Formula & Space group & Functional & E$_{form}$ [eV/atom] & experimental value \\
\hline
Zr$_{4}$AlN$_{3}$ & P6$_{3}$/mmc & r2SCAN & -1.58 & - \\
OsCe$_{2}$Si & R3m & r2SCAN & -0.52 & - \\
Ca$_{3}$SrO$_{4}$ & R-3m & HSE06 & -2.92 & - \\
ximengite (BiPO$_{4}$) & - & r²SCAN+rVV10 & -2.12 & BiPO4 (monoclinic, P21/c): formation enthalpy -1173 kJ/mol, or -2.026 eV/atom \\